triclinic Eu2Cu(SO4)2(TeO3)2 (space group P-1), (001) slab, Eu-terminated, with O beneath by r2SCAN -> work function 6.93 eV
hexagonal Hf-Mn compound HfMn2 (space group P6_3/mmc), (10-11) slab, terminated by a half-occupied layer of Hf, with 2 Mn beneath by r2SCAN -> work function 4.04 eV